First-principles data

1. Ga2Ag3Mg in Cmmm, #65: r²SCAN Ag 4d partial density of states at the Fermi level per eV per Ag atom 0.057, Ga 4s partial density of states at the Fermi level per eV per Ga atom 0.12, Ga 4p partial density of states at the Fermi level per eV per Ga atom 0.46
2. ZnGeAsP in R3m, #160: r²SCAN Ge quadrupolar coupling constant C_Q (absolute value) 39.4 MHz, highest Ge NQR frequency 6.56 MHz, principal component of the electric field gradient at the arsenic site -13.4 ×10²¹ V/m², quadrupole asymmetry parameter for arsenic 0.00, As quadrupolar coupling constant C_Q (absolute value) 101 MHz, highest As NQR frequency 50.6 MHz
3. NpRb2Br4Cl2 in C2/m, #12: r2SCAN+U average volume of rubidium atoms by Bader partitioning 30.7 Å³, average volume of neptunium atoms by Bader partitioning 19.0 Å³, average volume of bromine atoms by Bader partitioning 41.0 Å³, average volume of chlorine atoms by Bader partitioning 34.5 Å³
4. Zr5Sn3S in P63/mcm: r²SCAN imaginary part of the interband dielectric function at 3 eV 14, imaginary part of the interband dielectric function at 5 eV 11
5. PtCaSr2 in Cmcm, #63: r2SCAN+rVV10 imaginary part of the interband dielectric function at 0.5 eV 72, imaginary part of the interband dielectric function at 0.75 eV 41, imaginary part of the interband dielectric function at 1 eV 32, imaginary part of the interband dielectric function at 1.25 eV 18, imaginary part of the interband dielectric function at 1.5 eV 13, imaginary part of the interband dielectric function at 2 eV 9.0
6. TbErO2(O2) in Cm: r²SCAN (remark: 4f levels left out) calculated electronic band gap 4.28 eV
7. SnNpK2Se4 in P2/m, #10: HSE calculated electronic band gap 0.99 eV
8. SnAlZnSc in Pmmm, #47: r²SCAN compression modulus 80 GPa
9. SnPd5 in Cmme, #67: r²SCAN principal component of the electric field gradient at the tin site -2.24 ×10²¹ V/m², quadrupole asymmetry parameter for tin 0.33
10. ordered HgTe0.25S0.75 in Pmn2_1, #31: r2SCAN+rVV10 ρ_calc 7.70 g/cm^3
11. Ag3F4 in I4/mmm, #139: r²SCAN imaginary part of the interband dielectric function at 0.5 eV 12, imaginary part of the interband dielectric function at 0.75 eV 2.8, imaginary part of the interband dielectric function at 1 eV 1.3, imaginary part of the interband dielectric function at 1.25 eV 0.86, imaginary part of the interband dielectric function at 1.5 eV 0.39, imaginary part of the interband dielectric function at 2 eV 0.09
12. Pd6Co2Fe in C2/m, #12: r²SCAN DOS at the Fermi level 0.63 per eV per atom
13. NpNa3Sb2Se6 in C2/m, #12: r2SCAN+rVV10 magnitude of m_s(Np) with SOC 3.58 μ_B
14. HoD3-type TbH3: r²SCAN reflectivity for light of wavelength 450 nm 30 %, reflectivity for light of wavelength 550 nm 26 %, reflectivity for light of wavelength 633 nm 25 %, reflectivity for light of wavelength 650 nm 25 %
15. Al2NiCo in P4/mmm, #123: r²SCAN Drude plasma frequency 6.19 eV, root-mean-square Fermi velocity 8.28 ×10⁵ m/s, ρ_0λ product 10.8 ×10⁻¹⁶ Ω m², lowest plasma frequency ω_p 6.06 eV, largest principal value of ω_p 6.42 eV, resistivity scaling figure of merit ρλ for the best axis 9.99 ×10⁻¹⁶ Ω m²
16. Lu3TaO7 in Cmcm: r²SCAN O 2p orbital occupancy per atom 4.9, O 2p-band center vs. VBM (occupied states) -2.43 eV